Computed values

| Formula | Case | Method | Remark | Result |
|---|---|---|---|---|
| bare Cu(111) | reaction Ru(tmm)(CO)3 → Ru(tmm)(CO)2* + CO* (Ru(tmm)(CO)3 = tricarbonyl(trimethylenemethane)ruthenium) at a full inhibitor layer of p-toluidine (bound by toluidine → C7H8N* + ½ H2; 4.0 per nm²), less one molecule per cell,, 1.48 nm² cell | optB88-vdW//r²SCAN+rVV10 | not checked against measurements; the inhibitors move aside, over an unknown barrier; the top may be a constrained point on the way into the layer | ΔETS (vs. separated reactants) -0.05 eV; inhibitor-induced shift in transition-state energy (inhibited minus uninhibited surface, each at its best site) -0.01 eV |
| W(110) (clean surface) | reaction [C4H9S]* + SiH3(NSi2H6) → NSi2H6* + [C4H9S]SiH3 at a full inhibitor layer of butanethiol (bound by BuSH → C4H9S* + ½ H2; 6.1 per nm²), less one molecule per cell,, 1.48 nm² periodic slab model | optB88-vdW//r²SCAN+rVV10 | not checked against measurements; the reference layer relaxed to a lower form; the top may be a constrained point on the way into the layer | ΔETS (vs. separated reactants) 0.55 eV |
| Si(100)-(2×1), with one NH2 and one H on each dimer, and every NH2 on the same side of the row | reaction N-H* + MoOCl4 → N-MoOCl3* + HCl, 1.18 nm² cell | r²SCAN+rVV10 | this method missed its lab check on barriers; the path was followed in a higher electronic state | ΔETS (vs. separated reactants) -0.75 eV |
| wurtzite CoO(0001) with 5.7 bridging OH per nm² (a model of cobalt's native oxide) | reaction O-H* + HfCl4 → O-HfCl3* + HCl at a full inhibitor layer of 3-hexyne (bound by hexyne + H* → C6H11*; 2.8 per nm²), 1.40 nm² cell | r²SCAN+rVV10 | not checked against measurements; from a constrained structure, not a true saddle; the true top may be higher | ΔETS (vs. separated reactants) 0.28 eV; transition-state energy relative to the adsorbed state 0.65 eV; inhibitor-induced shift in transition-state energy (inhibited minus uninhibited surface, each at its best site) 2.80 eV |